Calculated properties

compound & case & theory & remark & E$_{t}$ − E$_{V}$ (0/-2, ML WS$_{2}$) [eV] & (0/-2) charge transition level relative to the monolayer WS$_{2}$ CBM, measured downward [eV] & (0/-2) charge transition level above the VBM of amorphous HfO$_{2}$ [eV] & trap level (0/-2) below E$_{C}$ of a-HfO$_{2}$ [eV] \\
\hline
interstitial oxygen close to the interface of a-HfO$_{2}$ on 1L WS$_{2}$ & 0.3 Å into the monolayer WS2 from interface 1, bonded to 3 Hf at charge +1, bonded to 3 Hf at charge -2 & HSE06+D3(BJ) & one site in one model; includes a wider rearrangement of the stack; the defect moves or rebonds away from this site; not converged with the cell's size; its depth differs with its charge; this method missed its lab check & 1.34 & 0.72 & 2.61 & 2.94 \\